DFT results

rev-vdW-DF2 gives the reaction CH3C(N)CH2O* → CH3C(CH2)N* + O* on Cu(111) (remark: not checked against measurements) a reaction energy (each species adsorbed separately) of 0.52 eV. RPBE//rev-vdW-DF2 gives the elementary step SiCl3CH3* + * → SiCl2CH3* + Cl* on Ru(0001) (remark: not checked against measurements) a reaction energy (each species adsorbed separately) of -1.75 eV.